DFT results

Compound; Space group; Theory; Remark; Result
GaCuNiMg; F-43m, no. 216; r2SCAN; -; "free-carrier plasma energy without interband screening 7.49 eV; lowest-energy plasmon 15.16 eV; localized surface plasmon resonance quality factor −ε1/ε2 at 633 nm 0.19; percentage of solar radiation absorbed by an opaque slab 33 %; visible light transmittance of a 10 nm film 42 %; average imaginary part of the interband relative permittivity (800–2500 nm) 7.0"
HfNi6Sb; P4/mmm; r2SCAN; -; "elastic modulus c11 289 GPa; elastic modulus c12 141 GPa; elastic modulus c13 150 GPa; elastic modulus c33 272 GPa; elastic modulus c44 108 GPa; elastic modulus c66 104 GPa"
Hf3Pd2AuAl3; P-62m; r2SCAN; -; "number of electrons in occupied 5d states per Hf atom 2.9; normalized first moment of the occupied Hf 5d projected density of states about EF -2.41 eV; number of electrons in occupied 4d states per Pd atom 9.1; normalized first moment of the occupied Pd 4d projected density of states about EF -4.14 eV; number of electrons in occupied 5d states per Au atom 9.4; normalized first moment of the occupied Au 5d projected density of states about EF -6.39 eV"
C16H14N2OS; P21; r2SCAN+rVV10; -; "magnitude of the S quadrupole coupling constant 36.8 MHz; max. NQR freq. (S) 20.2 MHz"
TiLiNa2Cl6; P1, no. 1; r2SCAN+U; -; CBM effective mass 16.00 m0
UCs4Se4; I-42m, no. 121; r2SCAN+rVV10; -; "effective valence band density of states (300 K) 1.6e+21 cm^-3; separation of the two highest valence bands in the VBM spin channel 0.00 eV; ΔE to VB top of opposite spin 0.68 eV"
Sc6Ir5Ga; Immm; r2SCAN; -; "spectral extent of optical hyperbolicity 0.00 eV; average imaginary part of the interband relative permittivity (800–2500 nm) 73"
Ni3RhPt3; R-3; r2SCAN; -; magnetic moment per atom 0.70 μB/atom
Au4CuPd; C2/m, no. 12; r2SCAN; -; Fermi-level density of states 0.27 per eV per atom
Ag2BaNa2Sb2; R-3m, no. 166; r2SCAN+rVV10; -; calculated band gap Eg 0.06 eV
selenium; C2/m, no. 12; r2SCAN+rVV10; -; "elastic modulus c11 18.8 GPa; elastic modulus c12 14.5 GPa; elastic modulus c13 25.6 GPa; elastic modulus c22 104 GPa; elastic modulus c23 38.5 GPa; elastic modulus c33 76.5 GPa"
CoNi3Se2S2; Cmm2, no. 35; r2SCAN; -; "Ni 3d PDOS at EF (states/eV/Ni atom) 0.76; Co 3d PDOS at EF (states/eV/Co atom) 0.37; Se 4p PDOS at EF (states/eV/Se atom) 0.50; S 3p PDOS at EF (states/eV/S atom) 0.44"
Sc4AgInAl2; R-3m; r2SCAN; -; "volume-normalized absorption cross section of a small nanosphere in water (400–700 nm) 17 μm²/μm³; volume-normalized absorption cross section of a small nanosphere in water (700–1350 nm) 4.5 μm²/μm³"
Y8Ge5S; I-4, no. 82; r2SCAN; -; "d ln μ/d ln V of the magnetic moment μ 0.46; bulk modulus (K) 70.3 GPa"
rubidium superoxide; Immm, no. 71; r2SCAN; -; "shortest O–O bond length 1.33 Å; minimum rubidium–oxygen bond distance d_min 2.83 Å"
Ir4TaY2Ge3; P-4m2, no. 115; r2SCAN; -; "number of electrons in occupied 4d states per Y atom 2.0; normalized first moment of the occupied Y 4d projected density of states about EF -2.79 eV; number of electrons in occupied 5d states per Ta atom 3.9; normalized first moment of the occupied Ta 5d projected density of states about EF -3.16 eV; number of electrons in occupied 5d states per Ir atom 8.1; normalized first moment of the occupied Ir 5d projected density of states about EF -3.31 eV"
Al3ZnY2; Fmmm, no. 69; r2SCAN; -; "volume-normalized absorption cross section of a small nanosphere in water (400–700 nm) 14 μm²/μm³; volume-normalized absorption cross section of a small nanosphere in water (700–1350 nm) 6.6 μm²/μm³"
AuYSrTe3; Cmcm, no. 63; r2SCAN+rVV10; -; "minimum gold–tellurium bond distance d_min 2.75 Å; minimum yttrium–tellurium bond distance d_min 3.10 Å; minimum strontium–tellurium bond distance d_min 3.37 Å"
C16H14N2O4Pb; C2/c, no. 15; r2SCAN+rVV10 shifted to the HSE06 gap; -; "n(589 nm) at 17° from the a axis 1.64; RI at 589 nm (along b) 1.96; refractive index at 589 nm at 33° to the c axis 2.07"
GaPd12Sc3; P4/mmm, no. 123; r2SCAN; -; "minimum palladium–gallium bond distance d_min 2.73 Å; shortest Pd–Pd bond length 2.73 Å; minimum scandium–palladium bond distance d_min 2.80 Å"
Ga3Sr2Ba2; C2/m, no. 12; r2SCAN; -; "imaginary dielectric function ε2 (interband only) at 0.5 eV 45; imaginary dielectric function ε2 (interband only) at 0.75 eV 36; imaginary dielectric function ε2 (interband only) at 1 eV 27; imaginary dielectric function ε2 (interband only) at 1.25 eV 22; imaginary dielectric function ε2 (interband only) at 1.5 eV 19; imaginary dielectric function ε2 (interband only) at 2 eV 12"
C20H16N4O16Pr2; P-1, no. 2; HSE06; 4f levels left out; calculated band gap Eg 4.38 eV
CdSbO2I; P21/m, no. 11; r2SCAN; -; "electric field gradient Vzz at Cd -7.65 ×10²¹ V/m²; ηQ(Cd) 0.62; electric field gradient Vzz at Sb -30.0 ×10²¹ V/m²; ηQ(Sb) 0.47; magnitude of the Sb quadrupole coupling constant 393 MHz; max. NQR freq. (Sb) 113 MHz"
C17H13FN2OS; P-1, no. 2; r2SCAN+rVV10; -; "minimum hydrogen–nitrogen bond distance d_min 1.02 Å; minimum carbon–hydrogen bond distance d_min 1.08 Å; minimum carbon–oxygen bond distance d_min 1.22 Å; shortest C–C bond length 1.35 Å; minimum carbon–fluorine bond distance d_min 1.35 Å; minimum carbon–nitrogen bond distance d_min 1.35 Å"